Calculations on the reaction Hf* + 4 F* + 4 Si(CH3)3(OCH3)(g) → Hf(OCH3)4(g) + 4 SiF(CH3)3(g) at the added Hf atom (originally bonded to 6 F) on HfF4(100) with a single HfF4 unit added (1.52 nm² slab cell) with rev-vdW-DF2//r²SCAN+rVV10 (remark: r2SCAN+rVV10 missed its lab check on which materials etch) yield an overall reaction energy per atom removed of 1.15 eV. With rev-vdW-DF2//r²SCAN+rVV10, we obtain for the reaction Hf* + 4 F* + 3 C2H6(g) → Hf vacancy + HfF(C2H5)3(g) + 3 HF(g) at a top Hf atom (originally bonded to 6 F; already out on the surface, 6.3 Å from its lattice site) on fluorinated (-111) surface of monoclinic HfO2 with 18.3 F atoms per nm² (rebuilt surface, 1.31 nm² simulation cell) (remark: r2SCAN+rVV10 missed its lab check on which materials etch; the surface has many rebuilt forms, and lower ones may exist; the surface is metastable, as it has a lower form) an overall reaction energy per atom removed of 9.30 eV.